Simulation summary

HSEsol predicts that Na2PtS2 (sodium platinum sulfide) (Cmc2_1, No. 36) has a volume of 19.7 Å³ per atom.